| crystal | space group | system | functional | remark | substitutional energy [eV] |
|---|---|---|---|---|---|
| RbTlS5 | Cm | Cl-on-S substitution (site 3 of 3), 1 in 20 | HSE06 | - | 0.1 |
| Ag2InSe2S | Cc | Sn-on-In substitution, 1 in 6 | HSE06 | - | -0.3 |
| TlSbSe2 | P1 | S substituting for Se (site 1 of 8), 1 in 16 | r2SCAN | - | -0.1 |
| perovskite ZnGeO3 | Pnma | Ti-on-Ge substitution, 1 in 8 | PBEsol | - | -4.3 |
| In3GaPSb3 | R3m | Si-on-P substitution, 1 in 4 | LDA | doubtful: it includes the strain energy of another functional's geometry | 1.0 |
| Ba2Ag4Ga3Al | C222 | In-on-Ag substitution (site 1 of 3), 1 in 12 | rev-vdW-DF2 | doubtful: it includes the strain energy of another functional's geometry | -0.5 |
| YSb4Te7 | P-3m1 | Bi substituting for Sb (3-fold site), 1 in 12 | rVV10 | - | -0.2 |
| YAgCu | I4mm | Sc substituting for Y, 1 in 9 | r2SCAN | - | 0.0 |
| Bi2SSeI2 | - | Te-on-I substitution (site 2 of 2) in a sheet, 1 in 12 | HSE06 | - | 1.7 |
| Ti3AuH3 | Pm-3n | Mo-on-Ti substitution, 1 in 12 | WC | doubtful: it includes the strain energy of another functional's geometry | 1.2 |
| Pd12In3Sn | P4/mmm | Zn-on-In substitution (site 1 of 2), 1 in 6 | PET-OMAD-S (machine-learned potential) | - | 0.7 |
| YSi3 | I4/mmm | Ca substituting for Y (17-fold site), 1 in 8 | PBEsol | doubtful | 0.7 |
| NiAuSnSb | P3m1 | Ga-on-Sn substitution, 1 in 9 | HSE06 | - | -0.1 |
| Zr4AuAs | P4/mcc | Sc-on-Zr substitution, 1 in 16 | PBEsol | - | 0.1 |
| TiO2-II | - | Ir-on-Ti substitution, 1 in 8 | r2SCAN | doubtful: it includes the strain energy of another functional's geometry | 8.1 |
| Pd2Al | Pnma | Fe-on-Pd substitution (site 2 of 2), 1 in 16 | PBEsol | - | 1.6 |